Calculated properties

crystal; space group; theory; remark; mixing energy relative to GeSiC₂ and PbSiC₂ in the P3m1 structure [meV per atom]
C6 Ge2 Pb1 Si3; P31m; LAK; doubtful: it includes the strain energy of another functional's geometry; -7.360